Q: What does r²SCAN give for the hcp Ru (10-12)[1-210] symmetrical tilt grain boundary containing Ag (Ru-site substitution, solute areal density 5.84 nm⁻²)?
A: The d_min(Ag-Ru) is 2.65 angstrom, the minimum Ag–Ag separation is 2.70 angstrom, the q_Bader(Ag solute) is -0.03 e and the change in grain boundary normal expansion with respect to the clean boundary is 0.22 angstrom.